First-principles data

[SevenNet-0 (machine-learned potential)] Ta2CoRu5 in I4/mmm, tetragonal: average volume per atom = 14.5 Å³/atom
[EAM (force field)] Ni4Au in R-3m, rhombohedral, P = 4 GPa: average volume per atom = 12.1 Å³/atom